Computed values

Formula, Symmetry, System, Theory, Result
Ta4VB2As, I4/mcm, (001) surface, DFT-r2SCAN, work function 4.4 eV
SrPbYTaO₆, #86, -, DFT-r2SCAN, E_form -3.0 eV/atom
Mn₃Co₂Al₃, #123, -, DFT-r2SCAN, net magnetic moment μ 0.0 μ_B/atom
Ta₄Si₃, #63, -, DFT-r2SCAN, atomic volume 16 Å3/atom
CdZnS₂, #33, (110) facet, DFT-r2SCAN, surface energy per unit area 0.5 J m-2
LaMnFeCrN₄, #9, -, DFT-r2SCAN, E_form -0.7 eV/atom
MnCuZnP₂, #4, -, r2SCAN+rVV10, highest magnetic moment on any atom 3.41 μB; net magnetization 0.00 T; magnitude of the spin polarization at the Fermi level 0.00 %; energetic preference for ferromagnetism over the lowest-lying alternative ordering -32 meV per magnetic atom
KRuO₃, #148, -, DFT-r2SCAN, bulk modulus K 82 GPa